First-principles data

| Crystal | Symmetry | Functional | Result |
|---|---|---|---|
| D019 Co3Pt | P6_3/mmc | DFT-r2SCAN | volume per atom 12.0 Å³ per atom |
| LiCuAsP3 | Pc | r²SCAN+rVV10 | net spin moment 0.00 μB/atom |
| ringwoodite (magnesium orthosilicate) | - | DFT-r2SCAN | r2SCAN-BTE phonon thermal conductivity at room temperature, maximised over all directions 33.37 W/mK; r2SCAN-calculated κ_ph/CLTE at room temperature 5.05 MW/m |
| Ga3AlTeSe3 | P3m1 | r²SCAN+D4 | theoretical direct band gap 1.41 eV |